DFT results

Cd4TeS3 (R3m); r2SCAN+rVV10; ρ_calc 5.14 g/cm^3; energy relative to the most stable decomposition products 39 meV/atom; cohesive energy 2.81 eV/atom
Ta2Ge (Pnma); r2SCAN; ρ_calc 14.28 g/cm^3; energy relative to the most stable decomposition products 6 meV/atom; cohesive energy 6.93 eV/atom; Fermi-level density of states 0.33 per eV per atom
Ge3P4 (P-43m); strained cells' levels (r2SCAN, without spin-orbit coupling); electron DP constant 2.4 eV
BaW4O12 (Im-3m); r2SCAN; net magnetization 0.00 μ_B/atom